DFT results

1. (101) Cu2Al2Te3Se surface (No. 5): the study of adsorption in HSE06 (starting from r2SCAN+rVV10's structures) DFT-HSE06 adsorption energy of atomic carbon 4.58 eV
2. (10-14) Y2SiTe surface (No. 166): the study of adsorption in HSE06 (starting from r2SCAN's structures) (remark: at this coverage) DFT-HSE06 adsorption energy of atomic carbon 2.83 eV